Compound & Space group & Theory & Remark & Result \\
\hline
Pb$_5$S$_3$Se$_2$ & Immm, No. 71 & MACE-MPA-0 (machine-learned potential) & without LO-TO splitting & highest zone-center phonon 235 cm-1 \\
TeS$_2$ & C2, No. 5 & M05-2X & - & calculated smallest direct gap 4.876 eV \\
Hf$_2$TiSe$_4$S$_2$ & P$\bar{1}$, No. 2 & r²SCAN+D3(BJ) & - & hole mass (harmonic mean over directions) 0.304 m_e; highest zone-centre vibration of the computed cell 314.0 cm⁻¹; energy of mixing from Hf2TiSe6 and Hf2TiS6 in the R-3 structure 1.398 meV/atom \\
Sc$_2$ZrTiAg$_8$ & I4/mmm, No. 139 & r²SCAN & - & magnetic moment 0.11 μB/atom \\